{"compound": "LuNiBC", "space_group": "P4/nmm", "method": "DFT (r2SCAN)", "magnetic moment [μB per atom]": 0.00}
{"compound": "Zr₂TcH₆", "space_group": "I4/mmm", "method": "DFT-PBEsol", "magnetic moment [μB per atom]": 0.00}